optB88-vdW run on Ir3Cu2 [R-3m, #166] finished: electronic density of states near the Fermi level (within about 0.2 eV) = 0.931 states/eV per atom
rigid-ion Morse (force field) run on Sr2Zn3O5 [Immm, #71] finished: lowest Γ-point phonon frequency excluding acoustic modes (imaginary reported as negative) = 70.31 cm-1
PBEsol run on Cd4S3Se [C2/m] finished: cell volume per atom = 20.3 Å³/atom
r2SCAN run on K2SnSe3 [P-1, #2], neutral K-site vacancy (6-fold site), 36-atom cell, chemical potentials of the pure elements finished: formation energy = 3.83 eV
PBEsol run on HfSn2GeO8 (100) [Cmmm, #65], 9.9 Å thick finished: ionisation energy = 7.01 eV
LDA run on SrSiO3 (010) [Pna2_1, #33], 16.9 Å thick finished: electron affinity χ = 1.43 eV
HISS run on Zr2GaN [R3m], (11-20) surface, 6.4 Å film (remark: doubtful: it includes the strain energy of another functional's geometry) finished: surface energy σ = 1.89 J/m²
PBEsol run on SrGaNbO5 [C2/c] finished: strong-absorption edge at α = 10 × 10⁴ cm⁻¹ = 3.812 eV, R at 589 nm = 15.58 %, optical constant n at 589 nm = 2.304, imaginary part of the refractive index at 589 nm = 0.000, optical constant n at 193 nm = 1.685, imaginary part of the refractive index at 193 nm = 0.904
r2SCAN run on CuF3 [R-3c, #167], S substitutional on F, 1/24 substitution (remark: doubtful: the moment doesn't fit the electron count, so bands are partly filled on this k-mesh) finished: net spin magnetization integrated over the cell = 0.695 μB, maximum local spin moment = 1.082 μB
PET-MAD-S 1.6 (machine-learned potential) run on RhIn2 (110) [Fm-3m, #225], 11.1 Å thick finished: surface energy σ = 1.02 J/m²
r2SCAN run on Cs3KS2 [P-4m2], neutral Cs vacancy (site 1 of 3), 24-atom cell finished: net spin magnetization integrated over the cell = 1 μB, maximum local spin moment = 0.139 μB
PET-OMat-S (machine-learned potential) run on HfPt3Pd4 [C2/m, #12], Mn substitutional on Hf, 1/4 substitution finished: substitutional energy = 3.10 eV
HSE06 run on NbCr4Ga [F-43m, #216], neutral Nb-site vacancy, 24-atom cell, chemical potentials of the pure elements (remark: doubtful: it includes the strain energy of another functional's geometry) finished: formation energy = 5.08 eV
PET-MAD-S 1.6 (machine-learned potential) run on AgF (10-10) [P6_3/mmc, #194], 13.2 Å thick finished: surface energy σ = 0.43 J/m²
r²SCAN+SOC run on PtCu2 (11-20) [P-3m1, #164], 5.3 Å thick (remark: doubtful: it includes the strain energy of another functional's geometry) finished: surface energy σ = 1.95 J/m²
r2SCAN run on ScTi4Rh5 [P4/mmm, #123], neutral Ti-site vacancy (14-fold site), 40-atom supercell finished: average outward relaxation of the first-neighbor shell around the defect = -0.045 Å, greatest distance moved by any host atom = 0.150 Å